Crystal & System & Theory & Remark & Thermodynamically stable charge state with E$_{F}$ at the 4H-SiC valence band maximum [e] & q at E$_{F}$ = E$_{CBM}$ (4H-SiC) [e] \\
\hline
near-interface V_Si at the polar faces of 4H-SiC under nitrided SiO$_{2}$ & 5.8 Å into the 4H-SiC from interface 1, the Si face, (0001), of 4H-SiC against nitrided SiO2, at a site bonded to 4 C & HISS & one site in one model; shallow levels aren't counted; the defect moves or rebonds away from this site; includes a wider rearrangement of the stack & 2 & -2 \\